- amorphous Ga-Zn oxide (Ga:Zn = 2:1), O atom (bonded to 1 Ga and 3 Zn at 1.84 to 2.18 Å), defect-free, quenched sample 1: DFT (r2SCAN) (remark: such values missed their lab check; a learned potential made the glass) quadrupole coupling C_Q of ¹⁷O -3.69 MHz, field-gradient asymmetry η 0.79
- amorphous In-Ga-Zn oxide (In:Ga:Zn = 1:1:4), O atom (bonded to 1 In and 3 Zn; 3.02 Å from the defect) at interstitial H (charge -1; as H on metal; nearest metals Zn at 1.6 Å, Zn at 1.9 Å, Zn at 2.6 Å, Zn at 2.8 Å and Zn at 2.9 Å): LAK on r2SCAN geometries (remark: such values missed their lab check; a learned potential made the glass; usually not the lowest form at this charge; includes a lasting rearrangement of the glass) quadrupole coupling C_Q of ¹⁷O 2.15 MHz
- amorphous multicomponent oxide with In, Ga and Zn cations in a mole ratio of 4:2:3, Zn atom (bonded to 5 O; to 4 O without the defect; 2.46 Å from the defect) at interstitial H (charge -1; as a hydroxyl; nearest metals Ga at 2.3 Å, Zn at 2.5 Å, Zn at 2.5 Å, Zn at 2.5 Å and Ga at 2.6 Å): HSE06 on r2SCAN geometries (remark: such values missed their lab check; a learned potential made the glass; it may ionize in a larger cell; metals trap two of the electrons, and in HSE06 such forms are almost never as stable as charge +1) quadrupole coupling C_Q of ⁶⁷Zn -14.9 MHz
- e + Ir(CO)3 → CO + Ir(CO)2+ + 2e (dissociative ionization, gas phase): ωB97M-V//ωB97X-D3(BJ) (remark: not checked against measurements; a ground state's spin is unsure) thermochemical threshold energy at 0 K 9.68 eV
- Si, nearest-neighbor Zn_{Si}–Ga_{Si} pair, charge 0, spin 1/2, about Cs symmetry, nucleus: Si with 1 Zn at 2.32 Å and 3 Si at 2.33 to 2.36 Å, 4.06 Å from the atom with the most spin: hybrid DFT (HSE06) (remark: probably depends on the cell's size; rough, as it's sensitive to the k-mesh; the isotropic part lacks core polarization) principal ²⁹Si hyperfine value (smallest in size) 11.3 MHz, principal ²⁹Si hyperfine value (middle in size) 14.5 MHz, principal ²⁹Si hyperfine value (largest in size) 16.7 MHz
- hydrogen outdiffusion at the ruthenium (10-10) surface, absorbed H (up to 2.15 Å deep) to adsorbed, each in its lowest-energy site, 1.4 atoms/nm²: r2SCAN+rVV10 on rescaled rev-vdW-DF2 geometries overall barrier (without zero-point energy) 0.14 eV
- ZnCl2* → ZnCl* + Cl* on Co(0001): harmonic transition-state theory on RPBE//rev-vdW-DF2 (remark: the saddle is mainly another motion than the bond's breaking; further bonds break past the saddle) log10 of the forward rate constant in s⁻¹ (200 °C) 11.5, log10 of the forward rate constant in s⁻¹ (300 °C) 11.7, log10 of the forward rate constant in s⁻¹ (400 °C) 11.7, log10 of the backward rate constant in s⁻¹ (300 °C, per site at unit coverages) 4.8, log10 of the reaction probability per collision from the gas (300 °C) -0.1
- gaseous IrOCl4, name: tetrachlorooxoiridium: binary-encounter-Bethe (BEB) theory on Hartree-Fock orbitals with an ωB97M-V threshold (remark: not checked against measurements; its ionization threshold is unsure; Hartree-Fock's electronic state may differ from DFT's) total electron-impact ionization cross section at 100 eV 16.9 Å², total electron-impact ionization cross section at 200 eV 13.5 Å², total electron-impact ionization cross section at 500 eV 8.01 Å², total electron-impact ionization cross section at 1000 eV 4.87 Å²
- Mg1 P1 Pt5 (space group No. 123), r²SCAN geometry: LAK mean Fermi velocity 6.25 ×10⁵ m/s
- isolated system of one neutral helium atom and one neutral strontium atom, classical trajectories on the repulsive branch of the lowest potential curve found, at the stated c.m. energy: scalar-relativistic ωB97M-V (remark: not checked against measurements) momentum-transfer cross section (at 100 eV) 1.70 Å², momentum-transfer cross section (at 300 eV) 0.810 Å², momentum-transfer cross section (at 1000 eV) 0.299 Å², momentum-transfer cross section (at 3000 eV) 0.103 Å²
- Al(C2H5)3Cl* dissociation into Al(C2H5)2Cl* and C2H5* on the Al/Ir-terminated IrAl(110) surface: RPBE//rev-vdW-DF2 (remark: this method puts whole depositions too far uphill; a bond is so stretched that an adsorbate may be little more than its pieces) reaction energy (each species adsorbed separately) -1.21 eV
- a-Ga-Zn-O (cation ratio Ga:Zn = 5:1), 12 Zn atoms, quenched structure 2, no defects: DFT (r2SCAN) (remark: such values missed their lab check; a learned potential made the glass) mean size of the quadrupole coupling C_Q of ⁶⁷Zn (over all) 23.1 MHz, mean size of the quadrupole coupling C_Q of ⁶⁷Zn (over the 8 bonded to 4 O) 25.3 MHz, mean size of the quadrupole coupling C_Q of ⁶⁷Zn (over the 4 bonded to 5 O) 18.6 MHz